BaN6 (P21/m), (010) surface, 10.8 Å film by MS1 (remark: doubtful: it includes the strain energy of another functional's geometry) -> surface energy σ 0.3 J m-2
monoclinic Sc3La3As2S (Cm) by AM05 (remark: doubtful: it includes the strain energy of another functional's geometry) -> E_f -1.0 eV/atom
TiAl3-type Pd3In (I4/mmm), Y substituting for In, 20% Y by DFT-PBEsol -> near-Fermi-level density of states (DOS, window half-width ≈ 0.4 eV) 0.510 states/eV per atom
RhPd (P-3m1), (10-11) surface, 9.1 Å film by PET-OMat-S (machine-learned potential) -> surface energy σ 1.8 J m-2
monoclinic Mn2Ca2P2N (010) surface (C2/m), 9.2 Å film by PBEsol+DMFT -> largest paramagnetic-state d-shell local moment at long times 2.448 Bohr magnetons, largest instantaneous d-electron local moment 2.904 Bohr magnetons
Co4AgAl5 (P4/mmm), (110) surface, 6.0 Å film by DFT-PBEsol -> WF 4.8 eV
Mo6IrCu (Pm-3), neutral Ir vacancy, 32-atom cell by DFT-HSE06 -> near-Fermi-level density of states (DOS, window half-width ≈ 0.4 eV) 0.752 states/eV per atom
tetragonal In2IrO6 (001) surface (P42/mnm), 19.7 Å film by DFT-PBEsol (remark: doubtful) -> WF 5.1 eV
trigonal Ti5Ge3 (P-31m), In on the Ge site, 1 in 18 by DFT-HSE06 -> near-Fermi-level density of states (DOS, window half-width ≈ 0.4 eV) 0.432 states/eV per atom
orthorhombic Au4Pd3 (Immm), neutral Pd vacancy defect (next to 9 Au and 3 Pd), 35-atom cell by DFT-r2SCAN -> average nearest-neighbor outward relaxation at the defect site -0.035 Å, maximum change in position of a host atom 0.055 Å
TiTa2Ru4Al (P4/mmm), (110) surface, 6.6 Å film by PET-MAD-S 1.6 (machine-learned potential) -> surface energy σ 2.6 J m-2
rock-salt InN (Fm-3m), F substituting for N, 1 in 16 by DFT-r2SCAN -> cell parameter a 4.712 Å, average of the 6 shortest interatomic distances from the doping site 2.469 Å, change in average atomic volume 3.267 %